formula	system	functional	remark	quadrupole coupling C_Q of ¹¹⁵In [MHz]
amorphous InGaZnO4 of low density (5.24 g/cm³)	In atom (bonded to 5 O; to 6 O without the defect; 2.34 Å from the defect) at an O vacancy (charge 0; the missing O was bonded to 2 In and 2 Zn; nearest metals In at 1.5 Å, Zn at 2.3 Å, In at 2.3 Å, Zn at 3.3 Å and Ga at 3.4 Å)	HSE06 on r2SCAN geometries	such values missed their lab check, which had only other elements; a learned potential made the glass	-136